Calculated properties

SrAgAs (I41md) | GGA-PBEsol | compression modulus: 58 GPa
Al1 As2 In2 N1 (P-3m1) | GGA-PBEsol | compression modulus: 95 GPa
Sc4ZrZn5 (P4/mmm) | r²SCAN | compression modulus: 88 GPa
B2 Mo1 Nb1 (Amm2) | MACE-MPA-0 (machine-learned potential) | compression modulus: 328 GPa
As2 Ba2 Cu1 Li1 (P-6m2) | N12 | compression modulus: 44 GPa
Fe1 In3 Ir4 (P4/mmm) | r²SCAN | compression modulus: 209 GPa
K2CdZnF6 (Fm-3m), on the lattice of Rb2CdZnF6 | PET-MAD-S 1.6 (machine-learned potential) | compression modulus: 63 GPa
C14H20MnN2S10 (P-1) | rVV10 | compression modulus: 13 GPa
Al2 Co4 Cr1 Mn1 (R-3m) | PET-OMat-S (machine-learned potential) | compression modulus: 188 GPa
H5 In1 K2 (P4/mmm) | LDA | compression modulus: 21 GPa
Cr5 Ir1 (P4/mmm) | PET-OMat-S (machine-learned potential) | compression modulus: 213 GPa
O8 Pb6 Sn1 (Fm-3m) | N12 | compression modulus: 89 GPa
Ca1 P6 Pt1 (C2/m), fixed SrPtP6 cell | PET-OMat-S (machine-learned potential) | compression modulus: 36 GPa
Mg1 Ni1 O2 (Pmmm) | rigid-ion Morse (force field) | compression modulus: 180 GPa
Ba1 Pb1 (P-1) | GGA-PBEsol (remark: doubtful: it relaxed to a cell whose proportions differ from the given one's by over 8%) | compression modulus: 28 GPa
Pd1 Sc2 Zr1 (P4/mmm) | r²SCAN | compression modulus: 88 GPa
Cu2 Fe1 Ni1 (P4mm) | EAM (force field) | compression modulus: 138 GPa
Co1 Cu2 Sn4 (C2/m) | GGA-PBEsol | compression modulus: 99 GPa
Cd1 Hf6 Si1 Zn4 (Cmmm) | PET-MAD-S 1.6 (machine-learned potential) | compression modulus: 112 GPa
Co1 Mn1 Zn6 (Fm-3m) | MACE-MPA-0 (machine-learned potential) | compression modulus: 101 GPa
Cr1 Ni2 (Pnma) | r²SCAN | compression modulus: 256 GPa
Hf3 O10 Sr4 (I4/mmm) | MACE-MPA-0 (machine-learned potential) | compression modulus: 144 GPa
Co2 Lu2 O3 Se2 (I4/mmm) | GGA-PBEsol (remark: not the ground state) | compression modulus: 81 GPa
Cd2 Cu2 Mg1 O5 (Cm) | PET-OMat-S (machine-learned potential) (remark: not the ground state) | compression modulus: 100 GPa